First-principles data

crystal, space group, experimental value, functional, remark, formation enthalpy [eV/atom]
Mg2HgZnS4, R3m, -, PBEsol, -, -0.93
rhombohedral Ba6Ni5O15, "R32, No. 155", -, PBEsol, -, -1.87
orthorhombic Cd8SSe2Te5, "Pmm2, No. 25", -, r2SCAN, -, -0.62
BaCaNH, P63mc, -, PBEsol, doubtful: two programs disagree under PBEsol, -0.53
hexagonal LuSeH, "P-6m2, No. 187", -, WC, -, -1.43
tetragonal LiHg2GaSe4, "I-4, No. 82", -, vdW-DF3-opt2, -, -0.51
rhombohedral Rh2CoPtAl4, "R-3m, No. 166", -, PET-OMat-S (machine-learned potential), -, -0.90
orthorhombic MnFe3, "Pmma, No. 51", -, PBEsol, -, 0.05
tetragonal CaPbTe2, "P4/mmm, No. 123", -, r2SCAN, -, -1.21
tetragonal LuZn4, "I4/mmm, No. 139", -, BEEF-vdW, -, -0.18
tetragonal KLiSe, "P4/nmm, No. 129", -, r2SCAN, -, -1.42
HfSi, F-43m, HfSi (Pnma): formation enthalpy -142.26 kJ/mol, HSE06, doubtful: it includes the strain energy of another functional's geometry, 0.52
monoclinic HfZr2TaTe8, "C2/m, No. 12", -, MS-B86bl, doubtful: it includes the strain energy of another functional's geometry, -0.72
rhombohedral MgSc2Te4, "R-3m, No. 166", -, r2SCAN+D3(BJ), -, -1.28
orthorhombic LuCoAl2, "Cmcm, No. 63", -, PET-OMat-S (machine-learned potential), -, -0.54
tetragonal Ag2AlH5, "P4/mmm, No. 123", -, optB88-vdW, doubtful: it includes the strain energy of another functional's geometry, 0.43